Calculated properties

We ran TM on cobalt replacing platinum in Y₂PtSi₃ (P6/mmm) (1 in 4) and found that its density of states within about 0.4 eV of the Fermi level is 0.369 states/eV per atom.
We ran MACE-MPA-0 (machine-learned potential) on a neutral oxygen vacancy (4-fold site) in K₄RuN₆O₁₂ (R3̄) (46-atom cell, from the pure elements) and found that its defect formation energy is 2.29 eV.
When In₂Ir₂O₇ (Fd3̄m) is calculated with PBEsol, the bulk modulus is 204 GPa.
When neutral antisite magnesium on the tin sublattice (site 2 of 4) in MgLa₂Sn₉ (P4/mmm) (24-atom cell, from the pure elements) is calculated with BEEF-vdW (remark: doubtful: it includes the strain energy of another functional's geometry), the defect formation energy is 0.18 eV.
When Ti2Au2C (R-3m) is calculated with PET-OMAD-S (machine-learned potential), the bulk modulus is 153 GPa.
When Ti₃V₂Al (Cmmm) is calculated with LDA, the density of states within about 0.4 eV of the Fermi level is 1.568 states/eV per atom.
We ran PBEsol on nickel replacing cobalt (6-fold site) in Hf₄Co₇Ge₆ (Im3̄m) (1 in 14) and found that its density of states within about 0.4 eV of the Fermi level is 0.543 states/eV per atom.
When a (001)-oriented SrMgAu surface (Pnma) (13.4 Å film) is calculated with r²SCAN, the surface energy is 0.71 J/m².